Fe4PdP (P-3m1) by r2SCAN meta-GGA → total magnetic moment per atom 1.9 μB per atom
Mg2MnH7 (Pmn21) by r2SCAN meta-GGA → total magnetic moment per atom 0.0 μB per atom
HgTa2S6 (C2/m) by r2SCAN meta-GGA → total magnetic moment per atom 0.0 μB per atom
Re3N3F14 (P1) by r2SCAN meta-GGA → total magnetic moment per atom 0.0 μB per atom
MnCrSi2O6 (C2/c) by r2SCAN+U+rVV10 → total magnetic moment per atom 0.0 μB per atom
LiScTi2O6 (Pmc2_1) by r2SCAN meta-GGA → total magnetic moment per atom 0.0 μB per atom
Pd6As2Se11 (P1) by r2SCAN meta-GGA → total magnetic moment per atom 0.0 μB per atom
RbCoBr3 (Pm-3m) by r2SCAN+U → total magnetic moment per atom 0.0 μB per atom
NaAlSiS4 (I-4) by GGA-PBE → total magnetic moment per atom 0.0 μB per atom
NaSr2NI2 (P-3m1) by r2SCAN meta-GGA → total magnetic moment per atom 0.0 μB per atom
CsNaCuS3 (C2) by r2SCAN meta-GGA → total magnetic moment per atom 0.0 μB per atom
Tl3AlF6 (I4/mmm) by r2SCAN meta-GGA → total magnetic moment per atom 0.0 μB per atom